Computed values

amorphous Si2N2O with 1.7 NH2, 3.4 OH and 3.4 NH per nm², etch step (*NH)(*O)SiF2 + H2O(g) → (*NH)SiF2(OH) + *OH (H2O breaking the Si-O back bond; once the site has reacted with 1 HF), at the Si that starts bonded to F at 1.58, F at 1.60, O at 1.62 and N at 1.68 Å, whose 1.62 Å bond breaks, 1.18 nm² cell by r2SCAN+rVV10 (remark: one patch of a glass that a learned potential made; one site of one small amorphous model; the surface is metastable, as it has a lower form) => Hirshfeld charge of the reacting H atom (at the transition state) 0.12 e
α-cristobalite SiO2(101) surface with 4.9 single silanol groups/nm², reaction O-H* + Si2Cl6 → O-SiCl3* + SiHCl3 (first ligand exchange; SiCl3 = trichlorosilyl), A_cell = 1.63 nm² by r2SCAN+rVV10 => Hirshfeld charge of the reacting H atom (at the transition state) 0.12 e, highest occupied level of the slab (after the step, with any gaseous product gone, relative to vacuum) -7.98 eV, lowest unoccupied level of the slab (after the step, with any gaseous product gone, relative to vacuum) -1.47 eV, change in the cell's outward dipole (after the step, with any gaseous product gone, from the surface before the step) 0.16 e Å